{"formula": "WSiC2", "sg": "P3m1", "xc": "DFT (LDA)", "heat of formation [eV/atom]": 0.30}
{"formula": "NbSiCSn", "sg": "R3m", "xc": "rev-vdW-DF2", "theoretical density [g/cm^3]": 6.392, "average nearest-neighbour interatomic distance [Å]": 2.166, "a-axis lattice constant [Å]": 3.086, "c-axis lattice parameter [Å]": 23.78, "mean distance d_avg of the 7 nearest atoms from the Nb site [Å]": 2.985}
{"formula": "NbOCl3", "sg": "P-421m", "case": "+2.4% uniaxial strain along [100]", "xc": "rev-vdW-DF2", "energy difference ΔE with respect to the unstrained lattice [meV/atom]": 0.239, "σ_uniaxial (tensile > 0) [GPa]": 0.261}
{"formula": "SnSi2", "sg": "I-4m2", "case": "(001) biaxial strain, ε = -2.25%", "xc": "DFT (LDA)", "energy difference ΔE with respect to the unstrained lattice [meV/atom]": 10.44, "direction-averaged in-plane stress σip (positive for tension) [GPa]": -3.240}